Simulation summary

formula & case & method & remark & out-of-plane internal field E_int in the film (positive if parallel to the polarization) [MV/cm] \\
\hline
orthorhombic (Pca2_1) Hf0.5Zr0.5O2(001) ferroelectric capacitor with Ti-terminated TiN(111) electrodes at zero bias & 8 cation planes thick, ordered alloy, rock-salt TiN strained to fit the film, abrupt single-domain model, polarization counted from cubic fluorite, with W in place of all the outermost cations and 1 O added for each outermost cation at its top interface, polarized toward the top interface & r2SCAN+rVV10 & not checked against measurements; sensitive to spin & 6.8 \\
(001)-oriented polar orthorhombic Hf0.5Zr0.5O2 (space group Pca2_1) between short-circuited (110)-oriented tungsten electrodes & 8 cation planes thick, ordered alloy, bcc W strained to fit the film, abrupt single-domain model, polarization counted from cubic fluorite, with Pt in place of the metal of the electrode's first plane at its top interface, polarized away from the top interface & LDA on r2SCAN+rVV10 geometries & not checked against measurements; an electrode reconstructed & -1.1 \\
shorted MIM capacitor with a wurtzite Al0.67Sc0.33N(0001) dielectric and Pt(111) electrodes & 8 cation planes thick, ordered alloy with zigzag chains of the rarer cation, fcc Pt strained to fit the film, single domain, with In in place of all the outermost cations at its top interface, polarized toward the top interface & RPBE on r2SCAN+rVV10 geometries & not checked against measurements; a band edge is near the Fermi level in r2SCAN+rVV10, so carriers may spill into the film & 6.9 \\
short-circuited VN(111)/GaN(0001)/VN(111) capacitor with a wurtzite film and V-terminated electrodes & 8 cation planes thick, rock-salt VN strained to fit the film, single domain & LDA on r2SCAN+rVV10 geometries & not checked against measurements; an interface reacted; carriers spilled into the film in r2SCAN+rVV10, so barriers and fields reflect a pinned band edge, not the interface & 11.0 \\
orthorhombic (Pca2_1) Hf0.5Zr0.5O2(001) ferroelectric capacitor with Ta-terminated TaN(111) electrodes at zero bias & 8 cation planes thick, ordered alloy, rock-salt TaN strained to fit the film, abrupt single-domain model, polarization counted from cubic fluorite, with 1/2 O removed and 1/2 F added for each outermost cation at its top interface, polarized toward the top interface & r2SCAN+rVV10 & not checked against measurements; an electrode reconstructed & 4.1 \\
Rh(111)/Pca2_1-Hf0.5Zr0.5O2(111)/Rh(111) junction in short circuit & 6 cation planes thick, ordered alloy, fcc Rh strained to fit the film, abrupt single-domain model, polarization counted from cubic fluorite, with 1/2 H added for each outermost cation at its top interface, polarized toward the top interface & RPBE on r2SCAN+rVV10 geometries & not checked against measurements & 0.6 \\
a shorted capacitor of polar (Pca21) Hf0.5Zr0.5O2 (111) between Pt(111) electrodes & 6 cation planes thick, ordered alloy, fcc Pt strained to fit the film, abrupt single-domain model, polarization counted from cubic fluorite, with 1 O added for each outermost cation at its top interface, polarized away from the top interface & LDA on r2SCAN+rVV10 geometries & not checked against measurements; an electrode reconstructed & -3.9 \\
a shorted capacitor of polar (Pca21) Hf0.5Zr0.5O2 (001) between RuAl(110) electrodes & 8 cation planes thick, ordered alloy, CsCl-type RuAl strained to fit the film, abrupt single-domain model, polarization counted from cubic fluorite, with 1/2 O added for each outermost cation at its top interface, polarized toward the top interface & PBEsol on r2SCAN+rVV10 geometries & not checked against measurements & 0.4 \\
(001)-oriented polar orthorhombic ZrO2 (space group Pca2_1) between short-circuited (110)-oriented tungsten electrodes & 8 cation planes thick, bcc W strained to fit the film, abrupt single-domain model, polarization counted from cubic fluorite, with 1 O added for each outermost cation at its top interface, polarized toward the top interface & LDA on r2SCAN+rVV10 geometries & not checked against measurements & -1.1 \\
a shorted capacitor of polar (Pca21) Hf0.5Zr0.5O2 (001) between O-ended RuO2(100) electrodes & 8 cation planes thick, ordered alloy, rutile RuO2 strained to fit the film, abrupt single-domain model, polarization counted from cubic fluorite, with 1 O added for each outermost cation at its top interface, polarized away from the top interface & PBEsol on r2SCAN+rVV10 geometries & not checked against measurements; sensitive to spin & -9.4 \\
(001)-oriented polar orthorhombic Hf0.5Zr0.5O2 (space group Pca2_1) between short-circuited (110)-oriented molybdenum electrodes & 8 cation planes thick, ordered alloy, bcc Mo strained to fit the film, abrupt single-domain model, polarization counted from cubic fluorite, with Sr in place of all the outermost cations and 1 O removed for each outermost cation at its top interface, polarized away from the top interface & TASK on r2SCAN+rVV10 geometries & not checked against measurements & -4.0 \\
a shorted capacitor of polar (Pca21) Hf0.5Zr0.5O2 (001) on Ti-ended TiN(111) and under Mo(110) & 8 cation planes thick, ordered alloy, rock-salt TiN and bcc Mo strained to fit the film, abrupt single-domain model, polarization counted from cubic fluorite, polarized toward the top interface & PBEsol on r2SCAN+rVV10 geometries & not checked against measurements & 3.1 \\
tetragonal P4mm PbZr0.5Ti0.5O3(001) ferroelectric capacitor with Rh(001) electrodes under short-circuit boundary conditions & 16 cation planes thick, ending in (Zr,Ti)O2 below and PbO above, ordered alloy, fcc Rh strained to fit the film, single domain, polarized away from the top interface & r2SCAN+rVV10 & not checked against measurements; the electrode is strained by up to 6.0%; an interface reacted & -1.3 \\
ferroelectric orthorhombic (Pca2_1) Hf0.5Zr0.5O2(001) sandwiched between short-circuited Si-terminated WSi2(001) electrodes & 8 cation planes thick, ordered alloy, tetragonal WSi2 strained to fit the film, abrupt single-domain model, polarization counted from cubic fluorite & TASK on r2SCAN+rVV10 geometries & not checked against measurements & 5.8 \\
tetragonal P4mm BaTiO3(001) ferroelectric capacitor with Pt(001) electrodes under short-circuit boundary conditions & 17 cation planes thick, ending in BaO, fcc Pt strained to fit the film, abrupt single-domain model, with Ca in place of all the outermost cations at its top interface, polarized away from the top interface & RPBE on r2SCAN+rVV10 geometries & not checked against measurements & 0.5 \\
ferroelectric orthorhombic (Pca2_1) Hf0.5Zr0.5O2(001) sandwiched between short-circuited Si-terminated CoSi2(001) electrodes & 8 cation planes thick, ordered alloy, fluorite-type CoSi2 strained to fit the film, abrupt single-domain model, polarization counted from cubic fluorite, with 1/2 O added for each outermost cation at its top interface, polarized away from the top interface & TASK on r2SCAN+rVV10 geometries & not checked against measurements; the electrode is strained by up to 5.1% & -5.4 \\